First-principles data

Compound & Symmetry & Theory & Mean atomic volume [Å3/atom] \\
\hline
orthorhombic WMo & Cmmm, no. 65 & SevenNet-0 (machine-learned potential) & 16.1 \\
monoclinic TiWAlSn3 & Cc, no. 9 & PET-OMAD-S (machine-learned potential) & 20.1 \\